r2SCAN+rVV10 gives a surface Zr atom (bonded to 6 O and H; 0.8 Å below the adsorbate-free surface's top heavy atom; one of 2 alike) beside reacted trisilylamine (split into SiH3 (on O) and H6NSi2 (on Zr)) on pristine (-111) facet of m-ZrO2 (coverage 0.75 per nm²) (remark: other products may be lower) a min. Zr-O bond distance of 1.97 Å, a Zr-O bond length (max) of 2.33 Å and a zirconium–hydrogen bond length of 2.27 Å.